Simulation summary

compound & space group & functional & result & expt. \\
\hline
Na2TeCl6 & #148 & r²SCAN+rVV10 shifted to the HSE06 gap & ordinary-ray index of refraction at a wavelength of 589 nm 2.12; refractive index n in the crystallographic c direction at λ = 589 nm 2.10 & - \\
PaCo2Ba2O6 & #166 & r²SCAN+U shifted to the HSE06 gap & ordinary-ray index of refraction at a wavelength of 589 nm 2.10; refractive index n in the crystallographic c direction at λ = 589 nm 2.29 & - \\
BePbSiO4 & #8 & r²SCAN shifted to the HSE06 gap & RI at 589 nm (vibration direction 7° from a) 1.89; refractive index approximately perpendicular to (001) at a wavelength of 589 nm 1.92; b-axis refractive index at 589 nm 1.93 & - \\
C11H24BrNO2 & P-1 & r²SCAN+rVV10 shifted to the HSE06 gap & n(589 nm) at 50° from c 1.59; RI at 589 nm (vibration direction 38° from a) 1.62; n(589 nm) at 40° from c 1.63 & - \\
LaCsSe4 & #125 & r²SCAN+rVV10 shifted to the HSE06 gap & ordinary-ray index of refraction at a wavelength of 589 nm 2.88; refractive index n in the crystallographic c direction at λ = 589 nm 2.33 & - \\
Rh3Li2NaO6 & #12 & r²SCAN shifted to the HSE06 gap & n(589 nm) at 37° from c 2.22; b-axis refractive index at 589 nm 2.58; RI at 589 nm (vibration direction 48° from a) 2.58 & - \\
HgBiKS3 & #11 & r²SCAN shifted to the HSE06 gap + spin-orbit coupling & n(589 nm) at 18° from c 2.74; RI at 589 nm (vibration direction 29° from a) 3.00; b-axis refractive index at 589 nm 3.35 & - \\
C24H40O2 & P-1 & r²SCAN+rVV10 shifted to the HSE06 gap & RI at 589 nm (vibration direction 41° from a) 1.60; n (λ = 589 nm, E at 49° to b) 1.63; n(589 nm) at 25° from c 1.73 & - \\
Cr2CaBaO8 & #164 & r²SCAN shifted to the HSE06 gap & ordinary-ray index of refraction at a wavelength of 589 nm 1.97; refractive index n in the crystallographic c direction at λ = 589 nm 1.96 & - \\
Mn2Cs3O4 & #14 & r²SCAN+U shifted to the HSE06 gap & n(589 nm) at 27° from c 1.87; RI at 589 nm (vibration direction 56° from a) 1.88; b-axis refractive index at 589 nm 1.99 & - \\
Ti3Ba2S8 & #12 & r²SCAN+rVV10 shifted to the HSE06 gap & RI at 589 nm (vibration direction 4° from a) 3.04; b-axis refractive index at 589 nm 3.53; refractive index approximately perpendicular to (001) at a wavelength of 589 nm 3.95 & - \\
SnTi2Ca2O8 & #12 & r²SCAN shifted to the HSE06 gap & RI at 589 nm (vibration direction 4° from a) 1.93; refractive index approximately perpendicular to (001) at a wavelength of 589 nm 2.05; b-axis refractive index at 589 nm 2.07 & - \\
Fe4La2Ba6O15 & #9 & r²SCAN+U shifted to the HSE06 gap & refractive index n in the crystallographic c direction at λ = 589 nm 2.03; b-axis refractive index at 589 nm 2.06; refractive index at 589 nm for light polarized along a 2.07 & - \\
Li2TeBr6 & #162 & r²SCAN+rVV10 shifted to the HSE06 gap & ordinary-ray index of refraction at a wavelength of 589 nm 2.63; refractive index n in the crystallographic c direction at λ = 589 nm 2.55 & - \\
Al2SiTe & I-42d & r²SCAN+rVV10 shifted to the HSE06 gap & ordinary-ray index of refraction at a wavelength of 589 nm 3.51; refractive index n in the crystallographic c direction at λ = 589 nm 3.50 & - \\
MnHg2RbBr8 & #2 & r²SCAN+U+rVV10 shifted to the HSE06 gap & n (λ = 589 nm, E at 42° to b) 2.13; n(589 nm) at 39° from c 2.06; RI at 589 nm (vibration direction 50° from a) 2.88 & - \\
K3YSb2Te6 & C2/m & r²SCAN+rVV10 shifted to the HSE06 gap & index of refraction at 589 nm for light polarized perpendicular to the ab-plane 3.47; refractive index at 589 nm for light polarized along a 6.17; b-axis refractive index at 589 nm 6.22 & - \\
CeLaRb2Te4 & #10 & r²SCAN+rVV10 shifted to the HSE06 gap & index of refraction at 589 nm for light polarized perpendicular to the ab-plane 2.31; b-axis refractive index at 589 nm 2.48; refractive index at 589 nm for light polarized along a 2.48 & - \\
CeRb2Br2Cl4 & #139 & r²SCAN+rVV10 shifted to the HSE06 gap & ordinary-ray index of refraction at a wavelength of 589 nm 1.86; refractive index n in the crystallographic c direction at λ = 589 nm 1.94 & - \\
Li2NpMo2O10 & P-1 & r²SCAN shifted to the HSE06 gap & RI at 589 nm (vibration direction 17° from a) 1.86; n (λ = 589 nm, E at 34° to b) 1.90; n(589 nm) at 20° from c 1.93 & - \\
MnPbNaO4 & #74 & r²SCAN+U shifted to the HSE06 gap & refractive index at 589 nm for light polarized along a 2.28; b-axis refractive index at 589 nm 2.22; refractive index n in the crystallographic c direction at λ = 589 nm 2.06 & - \\
zirconium titanate & #65 & r²SCAN shifted to the HSE06 gap & refractive index at 589 nm for light polarized along a 2.31; b-axis refractive index at 589 nm 2.24; refractive index n in the crystallographic c direction at λ = 589 nm 2.43 & ZrTiO4 (Pbcn): refractive index = 2.2 (film, at 500 nm) \\
SbO5P & #19 & r²SCAN shifted to the HSE06 gap & refractive index at 589 nm for light polarized along a 1.70; b-axis refractive index at 589 nm 1.70; refractive index n in the crystallographic c direction at λ = 589 nm 1.69 & - \\
RuNaKCl6 & #163 & r²SCAN+rVV10 shifted to the HSE06 gap & ordinary-ray index of refraction at a wavelength of 589 nm 1.76; refractive index n in the crystallographic c direction at λ = 589 nm 1.75 & - \\